According to PBEsol, C substituting for P in Ga<sub>3</sub>PAs<sub>2</sub> (space group P3m1) (1 in 4) has a unit-cell parameter a of 3.882 Å, a lattice parameter c of 9.616 Å, a doped-site bond distance d<sub>avg</sub>, averaged over the 4 nearest neighbours of 2.044 Å and a change in average atomic volume of -4.055 %.
In experiments on NbN (Fm-3m), a = 4.4 Å (fcc) and the density is 8.47 g/cm³ (cubic, 298 K). According to PBEsol, NbN (space group Fm-3m) has a unit-cell parameter a of 4.377 Å, a mass per unit volume of 8.468 g/cm³, a mean nearest-neighbour (NN) spacing of 2.189 Å and an avg. distance from Nb to its 6 NNs of 2.189 Å.
At the rev-vdW-DF2 level, SnGeBi4Te8 (space group C2/m) shows a unit-cell parameter a of 27.80 Å, a b lattice parameter of 4.401 Å, a lattice parameter c of 7.643 Å, a mass per unit volume of 7.305 g/cm³, a mean nearest-neighbour (NN) spacing of 3.068 Å and an angle β between the conventional lattice vectors a and c of 95.41 degrees.
At the PBE level, ordered ZnS<sub>0.5</sub>Se<sub>0.25</sub>Te<sub>0.25</sub> (space group Cm) shows a unit-cell parameter a of 13.34 Å, a b lattice parameter of 4.030 Å, a lattice parameter c of 6.970 Å, a mass per unit volume of 4.793 g/cm³, a mean nearest-neighbour (NN) spacing of 2.412 Å and an angle β between the conventional lattice vectors a and c of 100.2 degrees.
According to PBE, In4GaBi5 (space group I-4m2) has a unit-cell parameter a of 4.800 Å, a lattice parameter c of 33.75 Å, a mass per unit volume of 6.721 g/cm³, a mean nearest-neighbour (NN) spacing of 2.922 Å and a shortest nearest-neighbor distance of 2.841 Å.
At the r2SCAN level, ordered TaAs<sub>0.75</sub>P<sub>0.25</sub> (space group C2) shows a unit-cell parameter a of 4.827 Å, a b lattice parameter of 11.63 Å and a lattice parameter c of 4.827 Å.
According to PBE, Ta substituting for Ti in TiPtSi2 (space group Pmn21) (25% Ta) has a unit-cell parameter a of 3.557 Å, a b lattice parameter of 5.549 Å, a lattice parameter c of 6.350 Å, a doped-site bond distance d<sub>avg</sub>, averaged over the 10 nearest neighbours of 2.742 Å and a change in average atomic volume of 0.911 %.
According to PBE, Cu substituting for Zn (site 2 of 3) in CdZn3O4 (space group P3m1) (1 in 12) has a unit-cell parameter a of 3.350 Å, a lattice parameter c of 11.01 Å, a doped-site bond distance d<sub>avg</sub>, averaged over the 4 nearest neighbours of 2.020 Å and a change in average atomic volume of -0.172 %.
According to PBE, NaBiS2 (space group R-3m) has a unit-cell parameter a of 4.069 Å and a lattice parameter c of 20.44 Å.
At the PBEsol level, Sn substituting for Al in CdInAlO<sub>4</sub> (space group R3m) (1 in 4) shows a unit-cell parameter a of 3.366 Å, a lattice parameter c of 27.32 Å, a doped-site bond distance d<sub>avg</sub>, averaged over the 5 nearest neighbours of 2.040 Å and a change in average atomic volume of 3.986 %.
At the PBEsol level, Pb substituting for Al in ordered In<sub>0.5</sub>Al<sub>0.5</sub>P<sub>0.5</sub>As<sub>0.5</sub> (space group P3m1) (1 in 9) shows a unit-cell parameter a of 4.104 Å, a lattice parameter c of 6.746 Å, a doped-site bond distance d<sub>avg</sub>, averaged over the 4 nearest neighbours of 2.745 Å and a change in average atomic volume of 2.268 %.
At the PBEsol level, GeSi9 (space group R3m) shows a unit-cell parameter a of 3.864 Å and a lattice parameter c of 47.28 Å.
According to PBEsol, Cr substituting for Nb in TaNbC (space group P3m1) (1 in 9) has a unit-cell parameter a of 3.088 Å, a lattice parameter c of 4.908 Å, a doped-site bond distance d<sub>avg</sub>, averaged over the 3 nearest neighbours of 2.046 Å and a change in average atomic volume of -1.446 %.
At the PBEsol level, Sb substituting for Te in PdPtSTe (space group Pmm2) (25% Sb) shows a unit-cell parameter a of 3.685 Å, a b lattice parameter of 3.737 Å, a lattice parameter c of 6.412 Å, a doped-site bond distance d<sub>avg</sub>, averaged over the 4 nearest neighbours of 2.550 Å and a change in average atomic volume of 0.007 %.
According to PBE, PdNi<sub>2</sub> (space group Immm) has a unit-cell parameter a of 2.651 Å, a b lattice parameter of 3.573 Å, a lattice parameter c of 7.916 Å, a mass per unit volume of 9.914 g/cm³, a mean nearest-neighbour (NN) spacing of 2.552 Å and a shortest nearest-neighbor distance of 2.534 Å.
At the PBEsol level, Sc substituting for Ga in wurtzite GaAs (space group P63mc) (1 in 24) shows a unit-cell parameter a of 4.003 Å, a lattice parameter c of 6.590 Å, a doped-site bond distance d<sub>avg</sub>, averaged over the 4 nearest neighbours of 2.583 Å and a change in average atomic volume of 1.073 %.
According to PBEsol, ordered TiPtGe<sub>0.5</sub>Si<sub>0.5</sub> (space group R3m) has a unit-cell parameter a of 4.155 Å, a lattice parameter c of 20.38 Å, a mass per unit volume of 9.589 g/cm³, a mean nearest-neighbour (NN) spacing of 2.524 Å and a shortest nearest-neighbor distance of 2.505 Å.
According to r2SCAN, Se substituting for P (next to 1 Al and 3 Ga) in ordered In<sub>0.4</sub>Ga<sub>0.4</sub>Al<sub>0.2</sub>P (space group Cm) (1 in 15) has a unit-cell parameter a of 13.20 Å, a b lattice parameter of 4.025 Å, a lattice parameter c of 9.774 Å, a doped-site bond distance d<sub>avg</sub>, averaged over the 4 nearest neighbours of 2.566 Å and a change in average atomic volume of 1.324 %.
According to PBEsol, Cu substituting for Co in FeCoB<sub>2</sub> (space group I-4m2) (25% Cu) has a unit-cell parameter a of 2.918 Å, a lattice parameter c of 14.58 Å, a doped-site bond distance d<sub>avg</sub>, averaged over the 7 nearest neighbours of 2.183 Å and a change in average atomic volume of 0.772 %.
As measured, Hf0.5Ti0.5O2 (Pbcn) has a density of 7.21 g/cm³. According to PBEsol, ordered Hf<sub>0.5</sub>Ti<sub>0.5</sub>O<sub>2</sub> (space group I-4m2) has a unit-cell parameter a of 3.885 Å, a lattice parameter c of 10.04 Å, a mass per unit volume of 6.364 g/cm³, a mean nearest-neighbour (NN) spacing of 1.978 Å and a shortest nearest-neighbor distance of 1.966 Å.
Experiment gives Hf2Ga (I4/mcm) a = 6.686, c = 5.295 Å (Al2Cu type). According to PBE, Hf<sub>2</sub>Ga (space group I4/mcm) has a unit-cell parameter a of 6.703 Å, a lattice parameter c of 5.295 Å, a mass per unit volume of 11.92 g/cm³, a mean nearest-neighbour (NN) spacing of 2.791 Å and an avg. distance from Ga to its 10 NNs of 2.820 Å.
According to r2SCAN, Al substituting for Zn (site 5 of 5) in ordered Mg<sub>0.375</sub>Zn<sub>0.625</sub>S (space group Pm) (1 in 10) has a unit-cell parameter a of 6.773 Å, a b lattice parameter of 3.895 Å, a lattice parameter c of 12.64 Å, a doped-site bond distance d<sub>avg</sub>, averaged over the 4 nearest neighbours of 2.302 Å and a change in average atomic volume of 0.852 %.
Experimentally, LiAlO2 (phase not stated) has a density of 2.554 g/cm³. According to PBEsol, LiAlO2 (space group P4/mmm) has a unit-cell parameter a of 2.847 Å, a lattice parameter c of 3.710 Å, a mass per unit volume of 3.641 g/cm³, a mean nearest-neighbour (NN) spacing of 1.855 Å and an avg. distance from Al to its 6 NNs of 1.960 Å.
At the PBE+D3(BJ) level, As substituting for Se (site 4 of 5) in HfSSe (space group P3m1) (6.67% As) shows a unit-cell parameter a of 3.654 Å, a lattice parameter c of 29.34 Å, a doped-site bond distance d<sub>avg</sub>, averaged over the 3 nearest neighbours of 2.674 Å and a change in average atomic volume of -1.084 %.
According to r2SCAN, Li2TaNbO6 (space group R3) has a unit-cell parameter a of 5.134 Å, a lattice parameter c of 13.85 Å, a mass per unit volume of 6.048 g/cm³, a mean nearest-neighbour (NN) spacing of 1.927 Å and an avg. distance from Li to its 6 NNs of 2.147 Å.
At the PBE+D3(BJ) level, NbW3S7Se (space group P3m1) shows a unit-cell parameter a of 3.204 Å and a lattice parameter c of 24.25 Å.
As measured, Cs2TeCl6 (Fm-3m) has a = 10.47 Å (K2PtCl6 type (J1_1)). At the PBE level, vacancy-ordered double perovskite Cs<sub>2</sub>TeCl<sub>6</sub> (space group Fm-3m) shows a unit-cell parameter a of 10.81 Å.
According to PBEsol, Cl substituting for N (site 1 of 3) in ordered Hf<sub>0.6</sub>Zr<sub>0.4</sub>N (space group R-3m) (6.67% Cl) has a unit-cell parameter a of 3.224 Å, a lattice parameter c of 39.66 Å, a doped-site bond distance d<sub>avg</sub>, averaged over the 6 nearest neighbours of 2.533 Å and a change in average atomic volume of 3.297 %.
At the r2SCAN level, Sc substituting for Y in CaC2-type YC<sub>2</sub> (1 in 8) shows a unit-cell parameter a of 3.653 Å, a lattice parameter c of 6.139 Å, a doped-site bond distance d<sub>avg</sub>, averaged over the 10 nearest neighbours of 2.564 Å and a change in average atomic volume of -1.999 %.
At the r2SCAN+D3(BJ) level, NaBiAsBr (space group R3m) shows a unit-cell parameter a of 4.113 Å and a lattice parameter c of 22.83 Å.
According to LDA, B substituting for Si (site 2 of 2) in ordered Ge<sub>1.5</sub>Si<sub>1.5</sub>N<sub>4</sub> (space group C2) (1 in 6) has a unit-cell parameter a of 9.228 Å, a b lattice parameter of 6.522 Å, a lattice parameter c of 6.498 Å, a doped-site bond distance d<sub>avg</sub>, averaged over the 4 nearest neighbours of 1.602 Å and a change in average atomic volume of -2.491 %.
Experiment gives PdNiGe (P4/nmm) a = 3.595, c = 6.272 Å (PbFCl type, X-ray diffraction) and a density of 9.74 g/cm³ (PbFCl type, X-ray density, X-ray diffraction). At the PBE level, PdNiGe (space group P4/nmm) shows a unit-cell parameter a of 3.641 Å, a lattice parameter c of 6.297 Å, a mass per unit volume of 9.459 g/cm³, a mean nearest-neighbour (NN) spacing of 2.420 Å and a shortest nearest-neighbor distance of 2.387 Å.